First-principles data

crystal  symmetry  theory  result
CdIn4Sb4S  R3m  r2SCAN  crystal density 5.42 g/cc; E_hull (compound itself excluded from the hull) 37 meV per atom; cohesive energy Ec 2.70 eV/atom
V₆FeNi  Pm-3, cubic  r2SCAN  volume 12.4 Å^3/atom